Simulation summary

optB86b-vdW predicts that Te_P (next to 3 Nb and 3 Ta) in MoNbTaP3 (space group No. 156) (1 in 12) has a density of states within about 0.4 eV of the Fermi energy of 0.393 states/eV per atom.
vdW-DF-cx+U predicts that Va_Ta^0 in TiTa2O6 (space group No. 136) (36-atom cell) has a density of states within about 0.4 eV of the Fermi energy of 0.101 states/eV per atom, a degree of spin polarisation around E_F of 21.85 %, a total magnetization of the cell of 3.037 Bohr magnetons and a largest local magnetic moment (spin contribution) of 0.910 Bohr magnetons.
DFT (PBEsol) gives Co2HgCuS4 (space group No. 10) a density of states within about 0.4 eV of the Fermi energy of 0.402 states/eV per atom and an energy of mixing ΔE_mix (reference states: HgCoS2 and CuCoS2, both in space group R-3m) of 23.95 meV/atom.
DFT-LDA predicts that CaNi4Sn6 (space group I-42m) has a density of states within about 0.4 eV of the Fermi energy of 0.538 states/eV per atom.
r2SCAN meta-GGA predicts that Va_Ba^0 in Ni2Pt3Ba (space group No. 191) (36-atom cell) has a density of states within about 0.4 eV of the Fermi energy of 1.102 states/eV per atom.
HSE06 hybrid DFT predicts that Ga3CuPd4Y2 (space group No. 115) has a density of states within about 0.4 eV of the Fermi energy of 0.431 states/eV per atom.
r²SCAN+SOC gives Zr2NiZn3 (space group P63/mmc) a density of states within about 0.4 eV of the Fermi energy of 0.786 states/eV per atom.
optB88-vdW gives Si substituting for Sn in SnGe3 (space group R-3m) (1 in 8) a density of states within about 0.4 eV of the Fermi energy of 0.078 states/eV per atom.
HSE06 hybrid DFT gives Fe5Co2Ni (space group Pm) a density of states within about 0.4 eV of the Fermi energy of 0.353 states/eV per atom, a degree of spin polarisation around E_F of -37.28 % and a largest local magnetic moment (spin contribution) of 3.110 Bohr magnetons.
r²SCAN+SOC predicts that HfY2CaP4 (space group No. 10) has a density of states within about 0.4 eV of the Fermi energy of 0.126 states/eV per atom.
r2SCAN meta-GGA predicts that Mn_Ni^0 (next to 4 Fe and 8 Ni) in Ni12PtFe2Mn (space group No. 139) (32-atom cell) has a density of states within about 0.4 eV of the Fermi energy of 0.689 states/eV per atom, a degree of spin polarisation around E_F of -54.82 %, a total magnetization of the cell of 40.06 Bohr magnetons and a largest local magnetic moment (spin contribution) of 3.774 Bohr magnetons.
HISS gives Ir3Ti4 (space group No. 2) a density of states within about 0.4 eV of the Fermi energy of 0.393 states/eV per atom.
DFT (PBEsol) gives Ga17CdAg18Ca9 (space group No. 107) a density of states within about 0.4 eV of the Fermi energy of 0.481 states/eV per atom.
DFT-LDA gives Va_Ag^0 (site 2 of 2) in Ag4GeSb3Te8 (space group No. 166) (32-atom cell) a density of states within about 0.4 eV of the Fermi energy of 0.343 states/eV per atom.
BEEF-vdW predicts that O_C (site 2 of 3) in Ti6C5F (space group No. 12) (1 in 20) has a density of states within about 0.4 eV of the Fermi energy of 0.350 states/eV per atom.
HSE06 hybrid DFT predicts that a neutral Ru vacancy in Y2RuNi (space group Fm-3m) (32-atom cell) has a density of states within about 0.4 eV of the Fermi energy of 0.470 states/eV per atom.
SCAN+rVV10 predicts that ZrSi2 (space group C2/c) has a density of states within about 0.4 eV of the Fermi energy of 0.257 states/eV per atom.
r2SCAN meta-GGA gives Cr3Ti3Si2 (space group No. 155) a density of states within about 0.4 eV of the Fermi energy of 1.093 states/eV per atom.
r2SCAN meta-GGA gives Mo8WTa2 (space group No. 12) a density of states within about 0.4 eV of the Fermi energy of 0.475 states/eV per atom.
DFT (PBEsol) gives Pt2PTe3 (space group P-3m1) a density of states within about 0.4 eV of the Fermi energy of 0.323 states/eV per atom.
HSE06 hybrid DFT predicts that Va_Zn^0 (next to 4 Pd and 4 Zn) in Zn2PdTi (space group No. 216) (32-atom cell) has a density of states within about 0.4 eV of the Fermi energy of 0.408 states/eV per atom.
HISS gives As_Sb^0 (site 1 of 3) in AlIn3AsSb3 (space group No. 156) (32-atom cell) a density of states within about 0.4 eV of the Fermi energy of 0.026 states/eV per atom.
DFT-LDA gives ZnAg3Cu3Ni (space group No. 38) a density of states within about 0.4 eV of the Fermi energy of 0.373 states/eV per atom.
HSE06 hybrid DFT predicts that Pb_Co in D019 Co3Mo (1 in 18) has a density of states within about 0.4 eV of the Fermi energy of 0.452 states/eV per atom, a degree of spin polarisation around E_F of 7.20 %, a total magnetization of the cell of 32.49 Bohr magnetons and a largest local magnetic moment (spin contribution) of 2.002 Bohr magnetons.
HSE06 hybrid DFT gives As substituting for Sb in Ti5CuSb3 (space group P63/mcm) (1 in 12) a density of states within about 0.4 eV of the Fermi energy of 0.479 states/eV per atom.
HSE06 hybrid DFT predicts that Ta substituting for V (next to 6 Al and 6 V) in V5Al4 (space group I4/mmm) (1 in 15) has a density of states within about 0.4 eV of the Fermi energy of 0.391 states/eV per atom.
HSE03 gives Pd17TaTi9 (space group No. 107) a density of states within about 0.4 eV of the Fermi energy of 0.544 states/eV per atom.
DFT (PBEsol) gives Sc_Zn^0 in Zn2ZrSc (space group No. 123) (32-atom cell) a density of states within about 0.4 eV of the Fermi energy of 0.911 states/eV per atom.
DFT-LDA predicts that Va_Mg^0 in Al2Zn2MgCa (space group No. 164) (36-atom cell) has a density of states within about 0.4 eV of the Fermi energy of 0.408 states/eV per atom.
DFT (PBEsol) gives O_i^0 in AgCa2 (space group No. 140) (24-atom cell) a density of states within about 0.4 eV of the Fermi energy of 0.703 states/eV per atom.
r2SCAN meta-GGA predicts that F substituting for O in MgLa2YO (space group P4/mmm) (1 in 6) has a density of states within about 0.4 eV of the Fermi energy of 0.813 states/eV per atom.
OFR2 predicts that a neutral N interstitial in CaAuCu4 (space group F-43m) (24-atom cell) has a density of states within about 0.4 eV of the Fermi energy of 0.347 states/eV per atom.